Simulation summary

Compound & Symmetry & Case & Functional & Remark & Result \\
\hline
OH-terminated m-ZrO$_2$($\bar{1}$11) (4.5 bridging OH nm⁻²) & - & Zr atom (bonded to 4 N, and to 2 O of the surface) of intact adsorbed Zr(NEtMe)4, coverage 0.75 per nm² & r2SCAN ΔSCF on r2SCAN+rVV10 geometries & not checked against measurements; a bond of the surface opens; less sure for a transition metal in a compound & core-level Zr 3d5/2 binding-energy shift (relative to Zr bonded to 4 N in gaseous Zr(NEtMe)4) 0.58 eV; initial-state part of the Zr 3d5/2 shift (relative to Zr bonded to 4 N in gaseous Zr(NEtMe)4) 1.62 eV; final-state (screening) part of the Zr 3d5/2 shift (relative to Zr bonded to 4 N in gaseous Zr(NEtMe)4) -1.04 eV \\
Zn4SeS3 & P-43m & Er on Zn's site, an ordered alloy & HSE06 + a hydrogenic model with r2SCAN's band mass & the host's gap may be too narrow; this method missed its lab check; 4f levels left out & E(0/+1) - E$_{VBM}$ 3.00 eV; E$_{CBM}$ - E(0/+1) 0.03 eV \\
perovskite BaTiO3 with 1 Ga for Ti and 1 Ta for Ti in 8 formula units & - & lowest arrangement found, stress-free, space group Cm, pseudocubic axes a ≤ b ≤ c, single domain at 0 K and fixed strain & PBEsol & the same calculation in r2SCAN+rVV10 missed its lab check; the cell is polar, so this may be a frozen ferroelectric's response & lowest principal static dielectric constant 36.2; middle principal value of the diagonalised static permittivity tensor 70.5; static dielectric constant ε$_s$ (largest principal component) 78.1 \\
a single Ag adatom at a B step (with a triangular microfacet) of Hf(0001) & - & - & RPBE & the same calculation in r2SCAN+rVV10 missed its lab check on barriers; the program warned about an electronic state & activation energy for hopping down over the step edge, starting at the upper edge 0.572 eV; ES barrier for descent by hopping, E$_{saddle}$(step) − E$_{saddle}$(terrace) 0.533 eV \\
single Zr atom adsorbed on Ta(110) & - & - & r2SCAN+rVV10 & this method missed its lab check on metal adatoms & ΔE$_{ads}$ from the free atom (negative = exothermic) -5.696 eV \\
ZrHfO$_4$ & P$\bar{1}$ & hafnium-site rhenium (Re$_{\mathrm{Hf}}$), an ordered alloy & r2SCAN & - & shortest Re–O bond length, q = -1 2.02 Å; displacement of Re from the lattice site in charge state -1 0.21 Å; shortest Re–O bond length, q = -3 2.05 Å; displacement of Re from the lattice site in charge state -3 0.66 Å \\
(01$\bar{1}$2) GaF$_3$ at the fivefold site & - & reaction Ga* + 3 F* + THF(g) → Ga vacancy + GaF3(THF)(g) at a top Ga atom (originally bonded to 5 F), 2.01 nm² cell & rev-vdW-DF2//r2SCAN+rVV10 & not checked against measurements & overall energy of reaction per atom etched 2.44 eV \\
SiH$_3$Cl(ads) → SiH$_3$(ads) + Cl(ads) on Si-terminated NiSi$_2$(111) at an Cl precoverage of 9.5 nm⁻² & - & 1.15 nm² cell & rev-vdW-DF2 & the surface itself rearranges; the layer rearranges into a higher form than its reference, and a lower one may exist & Si–Cl distance in the transition state, breaking bond 2.38 Å; TS imaginary mode frequency with a frozen slab (absolute value) 216 cm⁻¹; net QTAIM charge on the adsorbate in the transition state -0.12 e; ZPE(TS) − ZPE(reactant state) -0.01 eV \\
hydroxylated bixbyite In2O3(111), with 3.4 bridging OH per nm² & - & reaction O-InMe2* + O → O-InOMe* + Me (ligand's substitution by a radical; following O-H* + InMe3 → O-InMe2* + CH4; the grafted In is bonded to one O and one OH of the surface), 1.78 nm² cell & ωB97M-V//r2SCAN+rVV10 & not checked against measurements & energy of reaction between isolated reactants and isolated products -0.30 eV; E(adsorbed products) − E(separated reactants), before desorption -0.59 eV; energy required to desorb the gaseous product 0.29 eV \\
ZnMgO$_2$ & Pmc2$_1$ & oxygen-site nitrogen (N$_{\mathrm{O}}$), an ordered alloy, on the 2a site with 2 Mg + 2 Zn neighbours at a mean 1.98 Å & DD-RSH-CAM & - & shortest N–Zn bond length, q = 0 1.99 Å; displacement of N from the lattice site in charge state 0 0.10 Å; shortest N–Zn bond length, q = -1 1.92 Å; displacement of N from the lattice site in charge state -1 0.04 Å \\
cubic SrTiO3 (Pm-3m) with F on 1.23% of the O sites (6.2×10²⁰ cm⁻³) & - & periodic array of neutral dopants, at the undoped r2SCAN lattice, no spin-orbit coupling & TASK on r2SCAN geometries & not checked against measurements; forms that distort the whole host were lower & scattering potential of the dopant for conduction electrons (product of cell volume and r.m.s. matrix element, wave vector change 0.54 Å⁻¹, 0.04 eV from the band edge) 3 eV Å³ \\
one silver atom incorporated on the silicon sublattice of Ti$_5$Si$_3$ at 2.6 Å below the Si/Ti-terminated (0001) face & - & - & RPBE on rescaled rev-vdW-DF2 geometries & the same calculation in rev-vdW-DF2 missed its lab check on pure metals & reaction energy ΔE for host + Ag(s) → Ag-substituted host + Si(s) 2.66 eV; segregation energy ΔE$_{seg}$ referenced to a like site 5.1 Å beneath the surface (negative values favour this site) -0.17 eV \\
tetragonal TiSrO$_3$ & - & aluminum–hydrogen complex (Al$_{\mathrm{Ti}}$–H$_{\mathrm{i}}$), charge 0, C1 but nearly Cs symmetry, atom: the defect's Al, with 6 O and 1 H as neighbours & r2SCAN & the perfect host has unstable modes in r2SCAN & largest wavenumber from the one-atom partial Hessian (rest of the lattice frozen) 459 cm⁻¹; second-highest vibrational wavenumber from the single-atom partial Hessian (all other atoms frozen) 402 cm⁻¹; ν̃_E (softest axis, all other atoms fixed) 387 cm⁻¹ \\
p(2×2)-O/Ir(111) (0.25 ML, fcc hollow) & - & surface O atom (bonded to 3 Ir, and to Ga of the adsorbate; 0.1 Å above the adsorbate-free surface's top heavy atom) beside intact adsorbed GaCl3, coverage 0.98 per nm² & RPBE ΔSCF on r2SCAN+rVV10 geometries & its lab check passed, but had no case like this; at best metastable, as a reacted form is lower & O 1s core-level binding energy (CLBE, Fermi-level reference, aligned to one measured peak) 530.67 eV \\
TiN(001)/monoclinic ZrO$_2$(010)/TiN(001) capacitor with excess oxygen (5.5 atoms/nm²) & - & Zr atom (bonded to 6 O at 2.07 to 2.33 Å and 1 N at 2.35 Å; bonded to the added N; 3.0 Å into the monoclinic ZrO2(010) from the electrode's outer plane) at N on O's site (0.7 Å outside the electrode's outer plane) in a stack & PBEsol ΔSCF on r2SCAN geometries & atoms' shifts narrowly missed their lab check; one small model of the interface; includes a wider rearrangement of the stack; atoms move off their sites; a final state screened by an electron from the metal, up to 1 eV under the poorly screened one; the oxide's binding energies are probably too high & ΔBE (Zr 3d, Fermi-referenced solid minus vacuum-referenced ZrF$_4$ gas) -9.17 eV \\
amorphous In-Ga-Zn oxide (In:Ga:Zn = 3:2:1) & - & In atom (bonded to 4 O at 2.04 to 2.08 Å), defect-free, quenched sample 7 & LAK on r2SCAN geometries & such values missed their lab check, which had only other elements; a learned potential made the glass & ¹¹⁵In quadrupolar coupling constant C_Q -152 MHz \\
a-InGaZnO$_4$ cooled at a rate of 3 × 10¹² K/s & - & Ga atom (bonded to 4 O; 3.81 Å from the defect) at an O vacancy holding one H (charge -1; as H on metal; the missing O was bonded to 1 In, 1 Ga and 1 Zn; nearest metals Ga at 1.6 Å, In at 1.9 Å, Zn at 1.9 Å, Ga at 3.2 Å and In at 3.5 Å) & HSE06 on r2SCAN geometries & such values missed their lab check; a learned potential made the glass; metals trap two of the electrons, and in HSE06 such forms are almost never as stable as charge +1; includes a lasting rearrangement of the glass & ⁷¹Ga quadrupolar coupling constant C_Q -10.5 MHz \\
single Cl adatom on bare rutile TiO2(110) & - & - & transition-state theory on rev-vdW-DF2 with r2SCAN+rVV10's prefactor & the same calculation in r2SCAN+rVV10 missed its lab check on barriers; depends on the slab's thickness & jump rate per path along the easiest diffusion direction at 25 °C 560000 s⁻¹; jump rate per path along the easiest diffusion direction at 100 °C 1.3e+07 s⁻¹; jump rate per path along the easiest diffusion direction at 250 °C 4.9e+08 s⁻¹; jump rate per path along the easiest diffusion direction at 400 °C 3.7e+09 s⁻¹ \\
amorphous In-Zn-O with In:Zn = 2:1 & - & O atom (neighbours Zn at 2.06 Å (which has 4 O), In at 2.17 Å (5 O), In at 2.18 Å (6 O), In at 2.18 Å (5 O); 3.25 Å from the defect) at an O vacancy (charge 0; the missing O was bonded to 3 In and 1 Zn; nearest metals In at 1.6 Å, Zn at 1.8 Å, In at 2.0 Å, In at 2.9 Å and In at 3.7 Å) & HSE06 on r2SCAN geometries & such values missed their lab check; a learned potential made the glass; includes a lasting rearrangement of the glass; the sign means little, as η is near 1 & C_Q (e²qQ/h) of ¹⁷O 1.19 MHz; quadrupolar asymmetry 1 \\
GaN(10$\bar{1}$0) passivated by one OH on each outermost Ga and one H on each outermost N, after replacing 4.1 OH per nm² by Br & - & reaction OH(surface) + 1/2 Br2(g) → Br(surface) + 1/2 O2(g) + 1/2 H2(g), 0.99 nm² cell & r2SCAN+rVV10 & not checked against measurements & average ΔE of reaction over the coverage range from zero to the present coverage 1.41 eV \\
F/a-HfO$_2$ at 6.7 F atoms nm⁻² & - & surface Hf atom (bonded to 5 O and F, and to F of the adsorbate; 3.2 Å below the adsorbate-free surface's top heavy atom; one of 2 alike) beside reacted XeF2 (split into Xe (with no bond to the surface) and 2 × F (on Hf)), coverage 0.84 per nm² & PBEsol ΔSCF on r2SCAN+rVV10 geometries & its lab check passed, but had no case like this; one small patch, and a learned potential made the glass; the surface is metastable, as it has a lower form; other products may be lower; less sure for a transition metal in a compound & Hf 4f7/2 BE shift from the substrate signal 0.39 eV \\
zinc-blende SiC & - & silicon-site iridium (Ir$_{\mathrm{Si}}$), 3C polytype, charge 0, spin 1/2, about Cs symmetry, nucleus: Si with 4 C at 1.88 to 1.91 Å, 3.1 Å from the atom with the most spin & r2SCAN on HSE06 geometries & probably depends on the cell's size & integrated spin magnetization in the atom's Voronoi volume 0.008 electrons \\
amorphous In-Ga oxide (In:Ga = 3:1) & - & In atom (bonded to 4 O; to 5 O without the defect; 2.33 Å from the defect) at an O vacancy (charge +2; the missing O was bonded to 3 In and 1 Ga; nearest metals Ga at 2.0 Å, In at 2.3 Å, In at 2.7 Å, In at 2.8 Å and In at 3.1 Å) & LAK on r2SCAN geometries & such values missed their lab check, which had only other elements; a learned potential made the glass & ¹¹⁵In quadrupolar coupling constant C_Q 241 MHz \\
gas-phase dissociative ionization e⁻ + Ge(NMe2)2 → Ge(NMe2) + NMe2⁺ (rearranged) + 2 e⁻ & - & - & CCSD(T)//ωB97X-D3(BJ) & not checked against measurements & thermochemical onset at 0 K 8.70 eV \\
IrSi & Pnma & silver diffusion via vacancies, on Si's site, paired with a vacancy of Si, axes b < a < c, rich limits set by the pure elements or spontaneous vacancies, ignoring other compounds & RPBE on r2SCAN geometries & the same calculation in r2SCAN missed its lab check; diffusion in real samples may be far faster & Q with thermal equilibrium vacancies (Ir-rich limit) 2.43 eV; Q with thermal equilibrium vacancies (Si-rich limit) 3.76 eV \\
the reaction Ru(EtCp)(dmpd)* + O* → Ru(EtCp)* + CH3C(CH2)CHC(CH3)CH2O* on Ru(0001) precovered with 7.5 O per nm² & - & 1.59 nm² cell, dmpd: 2,4-dimethylpentadienyl & harmonic transition-state theory on RPBE//rev-vdW-DF2 & the barrier may be too low, as DFT didn't follow the whole path; the path may rise further; only an estimate, as no saddle converged; may be too fast, as any rise to the separated fragments isn't counted & lg(k$_f$/s⁻¹) at 200 °C, site-normalised, unit coverages -18.0; lg(k$_f$/s⁻¹) at 300 °C, site-normalised, unit coverages -12.3; lg(k$_f$/s⁻¹) at 400 °C, site-normalised, unit coverages -8.3 \\
clean Ge(100)-p(2×2) with buckled dimers & - & C atom (in C8H24N4Ta; bonded to 3 H and N; one of 8 alike) of the adsorbed product of the step Ta(NMe2)5 → Ta(NMe2)4* + NMe2*, coverage 0.78 per nm² & HSE06 ΔSCF on r2SCAN+rVV10 geometries & not checked against measurements; the product may have lower forms & ΔBE(C 1s) referenced to C with 3 H neighbors and one N neighbor in gaseous Ta(NMe2)5 0.11 eV \\
ZrSiO4 & I41/amd & F on O's site next to a vacancy of Si, in its lowest form at each charge & DD-r2SCAN & the supercell may bias an open shell's anisotropy; not checked against measurements & minimum principal component of the elastic dipole tensor for q = 0 (positive = expansive) -0.1 eV; intermediate eigenvalue of the elastic dipole tensor in charge state 0 (positive for lattice expansion) 3.7 eV; maximum eigenvalue of the elastic dipole tensor P$_{ij}$ for q = 0 (positive = expansive) 8.0 eV \\
amorphous In-Ga-O with In:Ga = 1:5 & - & O atom (bonded to 1 In and 2 Ga; 3.11 Å from the defect) at an O vacancy holding one H (charge -1; as H on metal; the missing O was bonded to 1 In and 2 Ga; nearest metals Ga at 1.6 Å, Ga at 2.0 Å, In at 2.2 Å, Ga at 3.3 Å and Ga at 3.3 Å) & LAK on r2SCAN geometries & such values missed their lab check; a learned potential made the glass; metals trap two of the electrons, and in HSE06 such forms are almost never as stable as charge +1 & C_Q (e²qQ/h) of ¹⁷O -5.09 MHz \\
bixbyite Y$_2$O$_3$ & - & silicon–oxygen complex (Si$_{\mathrm{Y}}$–O$_{\mathrm{i}}$), charge +1, C1 symmetry, atom: the defect's O, with 1 O, 1 Si and 2 Y as neighbours & r2SCAN & - & largest wavenumber from the one-atom partial Hessian (rest of the lattice frozen) 735 cm⁻¹; second-highest vibrational wavenumber from the single-atom partial Hessian (all other atoms frozen) 460 cm⁻¹; ν̃_E (softest axis, all other atoms fixed) 261 cm⁻¹ \\
clean Mo(110) & - & band of the rock of CH2 bonded to C and three Mo (one mode per cell) at the reacting site after the step Et* → CH2=CH2* + H* (earlier: Et is adsorbed alone), 1.1 nm² cell & r2SCAN+rVV10 & such values missed their lab check in r2SCAN+rVV10; the product may have lower forms & harmonic frequency 667 cm⁻¹; vibrational wavenumber in the harmonic approximation with hydrogen exchanged for deuterium 506 cm⁻¹ \\
ZB GaAs & - & arsenic-site tin (Sn$_{\mathrm{As}}$), charge +1, 2 unpaired electrons, no free-carrier scattering, 1e20 defects/cm³ & r2SCAN + T-matrix and Boltzmann transport & this method missed its lab check on dopants that give free carriers; leaves out scattering by the defect's spin or reorientation; rough, as its electronic state depends on the k-points; sensitive to a small gap between the defect's levels & avg. phonon-defect scattering rate (ΔM only, f = 0.5 THz) 0.0044 ns⁻¹; avg. phonon-defect scattering rate (ΔM only, f = 1 THz) 0.091 ns⁻¹; avg. phonon-defect scattering rate (ΔM only, f = 1.5 THz) 0.81 ns⁻¹; avg. phonon-defect scattering rate (ΔM only, f = 2 THz) 6.7 ns⁻¹; avg. phonon-defect scattering rate (ΔM only, f = 3 THz) 4.8 ns⁻¹; avg. phonon-defect scattering rate (ΔM only, f = 4 THz) 2.5 ns⁻¹ \\